F-43m CdSe(111)A on R-3 ZnGeO3(0001)
functional: r2SCAN+rVV10
W_sep: 0.776 J m-2
shortest interatomic distance across the interface: 2.37 Å
dipole-induced potential shift at the interface: -0.0205 eV